## a 4-layer stack of MoS2 in AbA CaC AbA BaB stacking, sites lettered from the bottom, anions in capitals
DFT-LDA results
remark: not checked against measurements
calculated energy gap: 0.86 eV

## Na-Ga co-doped wurtzite ZnO with 25% Na and 25% Ga on the cation sites, fully relaxed, one Zn<sub>24</sub>Na<sub>12</sub>Ga<sub>12</sub>O<sub>48</sub> SQS, uniform switching through the layered hexagonal (P6_3/mmc) structure
HSE06 on r²SCAN+rVV10 geometries results
calculated energy gap (at the transition state): 1.93 eV

## polar orthorhombic (Pca21) ZrO2 with La on 6.25% of the cation sites and compensating vacancies on 1.56% of the O sites, (111) film at +1% biaxial strain, one quasi-random Zr30La2O63 cell
DFT (r2SCAN) results
remark: not checked against measurements
calculated energy gap (counting any defect levels): 3.89 eV

## monoclinic (P21/c) HfO2 with Si on 6.25% of the cation sites, clamped to the polar phase's (001) plane at 0% biaxial strain, in its own lowest orientation, one quasi-random Hf30Si2O64 cell
HSE06 on r²SCAN+rVV10 geometries results
remark: not checked against measurements
calculated energy gap (counting any defect levels): 5.90 eV

## polar orthorhombic (Pca21) ZrO2 with Mg on 3.12% of the cation sites and compensating vacancies on 1.56% of the O sites, (001) film at -1% biaxial strain, one quasi-random Zr31MgO63 cell, lowest unconstrained path found for polarization reversal in 32 formula units
HSE06 on r²SCAN+rVV10 geometries results
calculated energy gap (at the transition state): 5.18 eV

## polar orthorhombic (Pca21) ZrO2 with Al on 3.12% of the cation sites, Sc on 3.12% of the cation sites and compensating vacancies on 1.56% of the O sites, stress-free, one quasi-random Zr30AlScO63 cell
r²SCAN+rVV10 results
remark: not checked against measurements
calculated energy gap (counting any defect levels): 3.99 eV

## Hf-substituted perovskite SrTiO<sub>3</sub> (1 Hf on Ti sites per 4 formula units), biaxially strained (111) film, ε = +2%, space group P1
DFT-LDA results
remark: not checked against measurements; for one orientation of the dopants
calculated energy gap: 2.31 eV

## Cd-substituted wurtzite ZnO (50% cation-site substitution), cell relaxed to zero stress, single Zn<sub>24</sub>Cd<sub>24</sub>O<sub>48</sub> SQS, lowest-energy polarization inversion path found with no imposed uniformity, 48 f.u.
HSE06 on r²SCAN+rVV10 geometries results
calculated energy gap (at the transition state): 1.65 eV

## monoclinic (P21/c) Hf0.5Zr0.5O2, clamped to the polar phase's (011) plane at 0% biaxial strain, in its own lowest orientation, one quasi-random Hf16Zr16O64 cell
HSE06 on r²SCAN+rVV10 geometries results
remark: not checked against measurements
calculated energy gap: 5.65 eV

## perovskite SrTiO<sub>3</sub> with 2 substitutional La_Sr and 1 V_Sr in 4 formula units, lowest arrangement found, stress-free, space group Amm2
DD-PBE0 on r²SCAN+rVV10 geometries results
remark: not checked against measurements
calculated energy gap: 3.62 eV

## monoclinic ZrO<sub>2</sub> of space group P21/c doped with La (3.12% of cation sites) and Al (3.12% of cation sites), compensated by vacancies on 1.56% of O sites, stress-free, Zr<sub>30</sub>LaAlO<sub>63</sub> SQS supercell, one configuration
HSE06 on r²SCAN+rVV10 geometries results
remark: not checked against measurements
calculated energy gap (counting any defect levels): 4.84 eV

## alpha-PbO<sub>2</sub>-type polymorph of TiO<sub>2</sub> with 2 scandium and 1 molybdenum co-substituted for titanium in every 8 formula units, lowest-energy configuration found, zero stress, space group P1
HSE06 on r²SCAN+rVV10 geometries results
remark: not checked against measurements; the α-PbO2-type cell's phonons weren't tested
calculated energy gap: 3.58 eV